Simulation summary

compound  symmetry  case  theory  remark  result
GaAs  F4̄3m, No. 216  B_Ga at the As core of the 90° Shockley partial dislocation, Burgers vector 1/6⟨112⟩, line along ⟨110⟩, glide plane (111), core structure: glide set, with the double-period reconstruction, one defect per 16.0 Å of line  r²SCAN  -  shortest bond length of B at the dislocation core in the 0 charge state 2.11 Å; Löwdin Q(B), core site, charge state 0 -0.41 e; distance of the lowest-energy site from the dislocation core centre, charge state 0 4.3 Å; excess Voronoi cell volume in the defect-free core at its preferred segregation site (charge state 0) -3.6 %
w-AlN  -  Ge–vacancy complex (Ge(Al)–Va(Al)), charge -1, spin 1/2, about Cs symmetry, nucleus: Al with 4 N at 1.89 to 1.91 Å, 2.79 Å from the atom with the most spin  DD-PBE0 on HSE06 geometries  the isotropic part lacks core polarization  a_iso(²⁷Al) 2.85 MHz; b(²⁷Al) = (A_∥ − A_iso)/2 0.37 MHz
bare W(110) slab  -  F atom (bonded to N; one of 3 alike) of intact adsorbed NF3, adsorbed at an areal density of 0.88/nm²  r²SCAN+rVV10  at best metastable, as a reacted form is lower  bond distance R(F–N) 1.39 Å; height along the surface normal, measured from the adsorbate-free slab's topmost heavy atom 3.0 Å
near-interface V_O–N complex for SiO₂ on polar-face 4H-SiC  -  0.7 Å into a-SiO₂ from interface 2, SiO₂/4H-SiC(0001̄) (C face)  HSE06  one site in one model; not checked against measurements  E_b(N) at constant q = +1 (vs. free N atom, E_b > 0 means bound) 5.74 eV; E_b(N) at constant q = 0 (vs. free N atom, E_b > 0 means bound) 4.42 eV; E_b(N) at constant q = -1 (vs. free N atom, E_b > 0 means bound) 6.33 eV; binding energy relative to an isolated N atom (positive if bound) with the Fermi level at the 4H-SiC valence band maximum 5.08 eV; N removal energy referenced to the free atom at E_F = (E_c + E_v)/2 of 4H-SiC (positive if bound) 4.42 eV; energy gain on capture of a neutral N atom from vacuum (Fermi level at the 4H-SiC conduction-band minimum, positive if exothermic) 5.49 eV
AB-type Co-on-Co(0001) thermal ALD (A = Co(acac)2, B = HCOOH)  -  doses: 10 Pa for 2 s then 100 Pa for 10 s, with 5 s purges, acac: acetylacetonate  a mean-field microkinetic model on optB88-vdW//rev-vdW-DF2 (worse than guessing on published processes)  this model missed its lab check; the model has no sink for the precursor's carbon, so any that stays limits growth; saturation is unsure, as dense layers rebuild the surface; no growth of Co, with solid C favoured; that may be false, as this functional puts deposition too far uphill  net per-cycle Co growth at 100 °C 0.00 atoms/nm²; net per-cycle Co growth at 200 °C 0.0085 atoms/nm²
amorphous oxide of In and Ga in the atomic ratio 1:2  -  O atom (bonded to 1 In and 2 Ga; 2.50 Å from the defect) at an O vacancy (charge +2; the missing O was bonded to 1 In and 3 Ga; nearest metals Ga at 1.8 Å, Ga at 2.3 Å, In at 2.8 Å, Ga at 3.2 Å and Ga at 3.5 Å)  r²SCAN  such values missed their lab check; a learned potential made the glass  ¹⁷O quadrupolar coupling constant C_Q 4.21 MHz; EFG tensor asymmetry 0.46
a single Sn adatom on monolayer 1T-PtS2  -  -  transition-state theory on r²SCAN+rVV10  this method missed its lab check on barriers; may depend on the cell and k-mesh  single-path hopping rate in the most favorable direction at 25 °C 4.6e+10 s⁻¹; single-path hopping rate in the most favorable direction at 100 °C 1.1e+11 s⁻¹
CoAl-on-CoAl(110) thermal ALD (Al/Co-terminated starting surface, CoH(PF₃)₄ pulse then Al(C₂H₅)₃ pulse)  -  doses: 10 Pa for 2 s then 100 Pa for 10 s, with 5 s purges  a mean-field microkinetic model on RPBE//rev-vdW-DF2 (worse than guessing on published processes)  this model missed its lab check; growth from the precursor alone may be false; no growth of CoAl, with solid C favoured; that may be false, as this functional puts deposition too far uphill; not yet steady  net per-cycle Al growth at 400 °C 0.10 atoms/nm²
layered hexagonal GaN doped with 33.3 cat% Lu, held flat  -  ε_xx = ε_yy = +2% referred to the wurtzite phase's (0001) plane, one SQS realization, Ga₃₂Lu₁₆N₄₈  PBEsol  not checked against measurements  energy relative to the wurtzite film 232.7 meV per formula unit
Cl/Si₀.₅Ge₀.₅(100)-(2×1) at a coverage of one Cl on each dimer atom  -  etch step (*Si)GeCl3 → *SiCl + GeCl2(g) (GeCl2 leaving; once the site has reacted with 2 Cl2), at the Ge that starts bonded to Cl at 2.18, Cl at 2.18, Cl at 2.20, Cl at 2.77 and Si at 2.53 Å, whose 2.18 Å bond breaks, whose 2.53 Å bond breaks, 1.22 nm² cell  r²SCAN+rVV10  includes the strain of a crowded layer; one random arrangement of the alloy; so low a frequency is only rough  lower bound on the wavenumber of the unstable (imaginary) mode at the TS 91 cm⁻¹
bare Al(111) slab  -  Pt atom (in C3H9Pt; bonded to 3 C, and to 4 Al of the surface) of reacted Pt(MeCp)Me3 (split into C3H9Pt (on Al) and C6H7 (on Al)), adsorbed at an areal density of 0.91/nm²  RPBE ΔSCF on r²SCAN+rVV10 geometries  not checked against measurements; other products may be lower; less sure for a transition metal in a compound  core-level Pt 4f7/2 binding-energy shift (relative to Pt bonded to 8 C in gaseous Pt(MeCp)Me3, after adding the adsorbate-free surface's work function) -2.06 eV
O vacancy adjacent to the Si(001)/SiO₂ interface in model 3  -  0.1 Å into the amorphous SiO2 from interface 1, total charge 0, reaction: Si-Si + NH3 → Si-NH2 + H-Si  RPBE + transition-state theory with a kT/h prefactor  one path at one site in one model; the bonds that change differ from those named; not checked against measurements  lg(k_f/s⁻¹), ZPE-corrected, at 125 °C -10.4; lg(k_f/s⁻¹), ZPE-corrected, at 400 °C -0.7; common logarithm of the zero-point-corrected back-reaction rate in s⁻¹ at 125 °C -12.7; common logarithm of the zero-point-corrected back-reaction rate in s⁻¹ at 400 °C -2.0